Calculated properties

We ran r2SCAN+rVV10 on a Re dopant on a Cu site in TiCu2Al [#225] (Re doping level: 12.5%) and found that its density of states within about 0.4 eV of the Fermi level is 0.443 states/eV per atom.
We ran r2SCAN+D3(BJ) on a neutral vanadium-on-Cu antisite in quadruple perovskite AgCu3V4O12 (supercell of 40 atoms) (remark: doubtful: the cells may be in different spin or electronic states, so their differences needn't come from the stated change) and found that its density of states within about 0.4 eV of the Fermi level is 0.300 states/eV per atom.
We ran DFT (PBEsol) on a (100) slab of ZrMn2B2 [#139] (slab thickness = 8.4 Å) and found that its work function is 4.40 eV.
When a (101)-oriented film of CaGe3 (roughly 13 angstroms thick) is calculated with DFT (PBEsol), the work function is 4.14 eV.
We ran rev-vdW-DF2 on a neutral vacancy on the Hf sublattice (12-fold site) in Hf2Zr2O [#123] (40-atom cell, chemical potentials of the pure elements) (remark: doubtful: it includes the strain energy of another functional's geometry) and found that its defect formation energy is 2.95 eV.
When NbTi2SiC4 [#6] is calculated with r2SCAN meta-GGA (remark: doubtful: a reported test of magnetic order or of stability may not show what is said of it), the volume is 11.7 Å³ per atom.
When Nb4GaC3 [#194] is calculated with GAM, the density of states within about 0.4 eV of the Fermi level is 0.311 states/eV per atom.
When neutral H at an interstitial site in ScZn2Ge [#123] (supercell of 32 atoms) is calculated with DFT (PBEsol), the density of states within about 0.4 eV of the Fermi level is 0.295 states/eV per atom.